Computed values

gaseous BH(NH3)⁻, doublet, in loosely held pieces, anion of: amminehydridoboron by ωB97X-D3(BJ) (remark: the ion is at best metastable) => Hirshfeld charge q(B) -0.65 e, Hirshfeld atomic spin population of boron 0.91
gaseous BH2, name: boron dihydride by ωB97X-D3(BJ) => Hirshfeld charge q(B) 0.10 e, q_Hirshfeld per H atom -0.05 e, Hirshfeld atomic spin population of boron 0.87, Hirshfeld spin on each H 0.07
gaseous BMe2(NCO)⁺, doublet, cation of: (isocyanato)dimethylborane by ωB97X-D3(BJ) => Hirshfeld charge q(B) 0.33 e, stockholder (Hirshfeld) charge on each methyl ligand 0.25 e, Hirshfeld charge on the isocyanato ligand 0.18 e, Hirshfeld atomic spin population of boron 0.15, Hirshfeld spin on each CH₃ ligand 0.32, Hirshfeld spin population on the isocyanato ligand 0.22
gaseous BMe(PH3), name: methyl(phosphine)boron by ωB97X-D3(BJ) (remark: a ground state's spin is unsure) => Hirshfeld charge q(B) -0.11 e, sum of Hirshfeld atomic charges over the CH3 ligand -0.10 e, Hirshfeld charge of the phosphine ligand 0.20 e, Hirshfeld atomic spin population of boron 1.16, Hirshfeld spin on the Me ligand 0.19, spin population on the PH3 fragment from Hirshfeld analysis 0.65
gaseous B(vinyl)⁺, doublet, cation of: vinylboron by ωB97X-D3(BJ) => Hirshfeld charge q(B) 0.60 e, total Hirshfeld charge on the vinyl (C2H3) moiety 0.40 e, Hirshfeld atomic spin population of boron 0.90, Hirshfeld spin on the vinyl (C2H3) fragment 0.10
gaseous BMe2Cl⁺, doublet, cation of: chlorodimethylborane by ωB97X-D3(BJ) => Hirshfeld charge q(B) 0.28 e, stockholder (Hirshfeld) charge on each methyl ligand 0.28 e, Hirshfeld charge q(Cl) 0.17 e, Hirshfeld atomic spin population of boron 0.17, Hirshfeld spin on each CH₃ ligand 0.35, Hirshfeld atomic spin population of chlorine 0.12
gaseous BBr3(thf)⁺, doublet, cation of: tribromo(tetrahydrofuran)boron by ωB97X-D3(BJ) => Hirshfeld charge q(B) 0.10 e, minimum Hirshfeld charge on a single Br atom -0.01 e, maximum Hirshfeld partial charge among the Br atoms 0.18 e, Hirshfeld charge on the tetrahydrofuran ligand 0.57 e, Hirshfeld atomic spin population of boron 0.02, lowest Hirshfeld spin population on a single Br atom 0.00
gaseous BCl2(NHMe)⁺, doublet, cation of: dichloro(methylamino)borane by ωB97X-D3(BJ) => Hirshfeld charge q(B) 0.25 e, q_Hirshfeld per Cl atom 0.08 e, Hirshfeld charge on the methylamido ligand 0.60 e, Hirshfeld atomic spin population of boron 0.03, Hirshfeld spin on each Cl 0.04, Hirshfeld spin population on the methylamido ligand 0.88